Compound; Space group; System; Method; Result
barium bismuth oxyborate; P-1, #2; neutral V(O) defect (site 1 of 3), 28 atoms per supercell, pure elements as reference; DFT-r2SCAN; E_f 5.8 eV
MgCd3HgTe5; Cm, #8; -; DFT-PBEsol; incompressibility 40 GPa
La2PdSi3; Fmmm; neutral La vacancy (next to 4 Pd and 8 Si), 24-atom cell; TM; density of electronic states g(E) within roughly 0.4 eV on either side of the Fermi level 0.397 states/eV per atom
Hf2VC3; I4/mmm, #139; P(C) defect (next to 2 Hf and 4 V), site fraction 1/15; DFT-r2SCAN; substitution energy -0.6 eV